{"formula": "ThOsSi3", "sg": "I4mm", "xc": "r2SCAN meta-GGA", "mean interband ε2 from 800 to 2500 nm": 20}
{"formula": "TiPtAu", "sg": "P4/nmm", "xc": "r2SCAN meta-GGA", "mean interband ε2 from 800 to 2500 nm": 11}
{"formula": "TaNb2Ru5B2", "sg": "P4/mbm", "xc": "r2SCAN meta-GGA", "mean interband ε2 from 800 to 2500 nm": 14}
{"formula": "BaZn2GaP", "sg": "I4mm", "xc": "r2SCAN meta-GGA", "mean interband ε2 from 800 to 2500 nm": 18}
{"formula": "Sc6AsTe3S2", "sg": "C2/m", "xc": "r2SCAN meta-GGA", "mean interband ε2 from 800 to 2500 nm": 15}
{"formula": "MgAuGa", "sg": "F-43m", "xc": "r2SCAN meta-GGA", "mean interband ε2 from 800 to 2500 nm": 26}
{"formula": "La4RuPd3", "sg": "Pmm2", "xc": "r2SCAN meta-GGA", "mean interband ε2 from 800 to 2500 nm": 29}
{"formula": "Cs2PtHg", "sg": "P-3m1", "xc": "r2SCAN meta-GGA", "mean interband ε2 from 800 to 2500 nm": 6.2}
{"formula": "YPdAu2", "sg": "Pmmn", "xc": "r2SCAN meta-GGA", "mean interband ε2 from 800 to 2500 nm": 25}
{"formula": "K3Hg11", "sg": "Immm", "xc": "r2SCAN meta-GGA", "mean interband ε2 from 800 to 2500 nm": 17}
{"formula": "Y8GeTe4Se3", "sg": "R-3m", "xc": "r2SCAN+rVV10", "mean interband ε2 from 800 to 2500 nm": 16}
{"formula": "Np2AmO6", "sg": "P-3m1", "xc": "r2SCAN+U", "mean interband ε2 from 800 to 2500 nm": 3.0}
{"formula": "Ba2Pt2Cu", "sg": "Immm", "xc": "r2SCAN meta-GGA", "mean interband ε2 from 800 to 2500 nm": 19}
{"formula": "MgZrRh2", "sg": "P4/mmm", "xc": "r2SCAN meta-GGA", "mean interband ε2 from 800 to 2500 nm": 42}
{"formula": "HgTl", "sg": "Pm-3m", "xc": "r2SCAN meta-GGA", "mean interband ε2 from 800 to 2500 nm": 9.9}
{"formula": "Pd8Ga2B", "sg": "C2/m", "xc": "r2SCAN meta-GGA", "mean interband ε2 from 800 to 2500 nm": 39}
{"formula": "HfMnSi", "sg": "P-62m", "xc": "r2SCAN meta-GGA", "mean interband ε2 from 800 to 2500 nm": 33}
{"formula": "TiNb3Ga2C2", "sg": "P3m1", "xc": "r2SCAN meta-GGA", "mean interband ε2 from 800 to 2500 nm": 32}
{"formula": "Tm2MgGe2", "sg": "P4/mbm", "xc": "r2SCAN meta-GGA", "mean interband ε2 from 800 to 2500 nm": 17}
{"formula": "BaZr4Te8", "sg": "R-3m", "xc": "r2SCAN+rVV10", "mean interband ε2 from 800 to 2500 nm": 6.2}
{"formula": "Hf2IrSi2", "sg": "Immm", "xc": "r2SCAN meta-GGA", "mean interband ε2 from 800 to 2500 nm": 33}
{"formula": "ordered LaGa0.5Al1.5", "sg": "Pmm2", "xc": "r2SCAN meta-GGA", "mean interband ε2 from 800 to 2500 nm": 16}
{"formula": "Sc2InB2", "sg": "Cmmm", "xc": "r2SCAN meta-GGA", "mean interband ε2 from 800 to 2500 nm": 21}
{"formula": "Pd7ZnSb2As2", "sg": "I4/mmm", "xc": "r2SCAN meta-GGA", "mean interband ε2 from 800 to 2500 nm": 48}
{"formula": "MnCoSi", "sg": "P-62m", "xc": "r2SCAN meta-GGA", "mean interband ε2 from 800 to 2500 nm": 22}
{"formula": "U2RhC2", "sg": "I4/mmm", "xc": "r2SCAN meta-GGA", "mean interband ε2 from 800 to 2500 nm": 36}
{"formula": "SrIr4B4", "sg": "P42/n", "xc": "r2SCAN meta-GGA", "mean interband ε2 from 800 to 2500 nm": 17}
{"formula": "PtZnIn4", "sg": "P4/mmm", "xc": "r2SCAN meta-GGA", "mean interband ε2 from 800 to 2500 nm": 35}
{"formula": "BaNi12P6", "sg": "R-3m", "xc": "r2SCAN meta-GGA", "mean interband ε2 from 800 to 2500 nm": 37}
{"formula": "ZrNbTc2", "sg": "P4/mmm", "xc": "r2SCAN meta-GGA", "mean interband ε2 from 800 to 2500 nm": 16}
{"formula": "YRhInGa4", "sg": "P4/mmm", "xc": "r2SCAN meta-GGA", "mean interband ε2 from 800 to 2500 nm": 28}
{"formula": "CaGaAl", "sg": "P4/nmm", "xc": "r2SCAN meta-GGA", "mean interband ε2 from 800 to 2500 nm": 13}